formula  space group  theory  result
AlCu$_2$Se$_2$Te  Cmc2$_1$  r2SCAN  unscreened Drude ħω_p 2.39 eV; lowest bare plasma energy over all polarisations 1.94 eV; lowest bulk plasmon energy 1.45 eV; transparency window width above the plasmon energy 1.50 eV; opaque-surface solar absorptance α$_{sol}$ 70 %; visible light transmittance of a 10 nm film 87 %
La$_4$SbSe$_2$Si  P2/m  r2SCAN+rVV10  unscreened Drude ħω_p 3.16 eV; lowest bare plasma energy over all polarisations 3.10 eV; lowest bulk plasmon energy 0.84 eV; transparency window width above the plasmon energy 0.00 eV; opaque-surface solar absorptance α$_{sol}$ 66 %; visible light transmittance of a 10 nm film 50 %
Al$_2$Au$_2$Sc  I4/mmm  r2SCAN  unscreened Drude ħω_p 5.84 eV; lowest bare plasma energy over all polarisations 4.78 eV; lowest bulk plasmon energy 13.18 eV; Q$_{LSP}$ (−ε′/ε″) at 633 nm 0.11; opaque-surface solar absorptance α$_{sol}$ 37 %; visible light transmittance of a 10 nm film 24 %
Ti4C2P  Cmcm  r2SCAN  unscreened Drude ħω_p 2.73 eV; lowest bare plasma energy over all polarisations 2.26 eV; lowest bulk plasmon energy 20.59 eV; opaque-surface solar absorptance α$_{sol}$ 48 %; visible light transmittance of a 10 nm film 29 %; spectral width of the hyperbolic regime 0.00 eV